{"compound": "ordered In0.5Al1.5NAs", "space_group": "P3m1, no. 156", "system": "-0.5% (11-20) biaxial strain", "method": "AM05", "computed band gap [eV]": 0.00}
{"compound": "beryllium zinc lead nitride BeZnPb2N4", "space_group": "I-4, no. 82", "method": "M06-SX", "computed band gap [eV]": 0.65}